Simulation summary

| Compound | Space group | System | Method | Remark | Result |
|---|---|---|---|---|---|
| Cu<sub>4</sub>SnZn<sub>8</sub> | C2/m | Al<sub>Zn</sub> (14-fold site), 1/16 substitution | HISS | - | average DOS within approximately ±0.4 eV of the Fermi level 0.242 states/eV per atom |
| ordered Hg<sub>0.5</sub>Zn<sub>0.5</sub>O | I-42d | (110) surface, film thickness 3.5 Å | DFT (r2SCAN) | - | electron affinity (EA) 4.30 eV |
| F<sub>6</sub>MgMn<sub>2</sub> | R-3 | - | hybrid DFT (HSE06) | - | cell volume per atom 15.6 Å³/atom |
| AcIPt | - | Br<sub>I</sub> in a sheet, Br doping level: 12.5% | DFT (r2SCAN) | - | electron affinity (EA) 3.91 eV |
| Mo2SSe2Te | C2/m | sheet, 1 layer | r2SCAN+D3(BJ) | doubtful | electron affinity (EA) 3.57 eV |
| Al<sub>6</sub>Cu<sub>2</sub>RuW | C2 | - | HSEsol | - | average DOS within approximately ±0.4 eV of the Fermi level 0.351 states/eV per atom |
| Fe<sub>3</sub>NPt | Pm-3m | - | DFT (PBEsol) | - | average DOS within approximately ±0.4 eV of the Fermi level 0.926 states/eV per atom; electron spin polarization in an energy window around E<sub>F</sub> -48.40 %; arithmetic mean of the Voigt and Reuss shear moduli 112.8 GPa; Hill Young's modulus E<sub>H</sub> 292.8 GPa; single-crystal elastic constant C11 416.1 GPa; single-crystal elastic constant C12 154.6 GPa |
| CdInSSb | R3m | - | GAM | - | computed ε(lowest unoccupied) − ε(highest occupied) 0.000 eV |
| Bi<sub>2</sub>IInSe<sub>4</sub> | C2/m | In<sub>Bi</sub><sup>0</sup>, 24-atom host supercell | evGW@r2SCAN | - | computed largest energy gap near the Fermi level 1.825 eV; computed ε(lowest unoccupied) − ε(highest occupied) 1.825 eV |
| SiGe | Imm2 | Bi substituting for Ge (next to 4 Si), 1 in 16 | PET-MAD-S 1.6 (machine-learned potential) | - | substitution energy 1.49 eV |
| AlPt<sub>6</sub>Y<sub>2</sub> | - | (001) slab, ~12 Å thick, indexed on the ordered crystal's axes, outermost Pt replaced by Pd | DFT (PBEsol) | - | average DOS within approximately ±0.2 eV of the Fermi level 0.387 states/eV per atom |
| FeNb<sub>2</sub>S<sub>6</sub> | C2/m | two-dimensional structure, 1 monolayer | hybrid DFT (HSE06) | - | computed band gap E<sub>g</sub> 0.00 eV |